First-principles data

Calculations on the initial uptake of MoCl5 after the inhibitor bis(dimethylamino)dimethylsilane (100 Pa; a layer with a one-molecule gap in each cell wherever it stays) on bare Ru(0001) surface relative to amorphous SiO<sub>2</sub> with 4.1 OH nm⁻² (precursor at 10 Pa) with transition-state theory on rev-vdW-DF2//r²SCAN+rVV10 (no better than guessing on published processes) (remark: this method missed its lab check on sticking probabilities; first steps on ideal surfaces, not a film's selectivity; one patch of a glass that a learned potential made; the slab has a lower form; this approach missed its lab check on selectivity; uptake on Ru(0001) is rough) yield a lg of the substrate-to-substrate uptake rate ratio, Ru(0001) divided by SiO<sub>2</sub>, T = 250 °C of 6.9.